{"formula": "InAl3P2Sb2", "sg": "P3m1", "case": "(11-20) face, 10.4 Å film", "xc": "LDA", "electron affinity [eV]": 4.13}
{"formula": "V2CS2", "sg": "P-3m1", "case": "v_C^0, 35-atom cell", "xc": "PBEsol+DMFT", "largest lasting moment of a d shell in the paramagnet [μB]": 0.223, "largest instantaneous moment of a d shell [μB]": 1.779}
{"formula": "Mn3IrSi", "sg": "P213", "case": "(110) face, 8.8 Å film", "xc": "GAM", "calculated band gap [eV]": 0.00}
{"formula": "YCd2SbO6", "sg": "R3", "case": "P substituting for Sb, 1 in 4", "xc": "r2SCAN+D3(BJ)-ATM", "substitution energy [eV]": -0.36}
{"formula": "PdPbF6", "sg": "R-3m", "xc": "PBEsol+DMFT", "largest lasting moment of a d shell in the paramagnet [μB]": 0.056, "largest instantaneous moment of a d shell [μB]": 1.010}
{"formula": "Ni2Fe2Co2Pd", "sg": "Pm", "xc": "HSE06", "calculated band gap [eV]": 0.00}
{"formula": "YPd5Sn", "sg": "P4/mmm", "xc": "HSE06", "bulk modulus [GPa]": 131}
{"formula": "AlSbO4", "sg": "C2/m", "xc": "HSE06", "volume [Å³/atom]": 11.7}